pristine Mo(110), surface Mo atom (bonded to 10 Mo, and to N of the adsorbate; level with the adsorbate-free surface's top heavy atom; one of 2 alike) beside intact adsorbed NO, adsorbed at a surface density of 0.89 × 10¹⁴ per cm² / PBEsol ΔSCF on r²SCAN+rVV10 geometries / core-level Mo 3d5/2 binding energy (from the Fermi level, calibrated to one measured line) 227.74 eV / core-level Mo 3d5/2 binding-energy shift (relative to the substrate's own line) -0.15 eV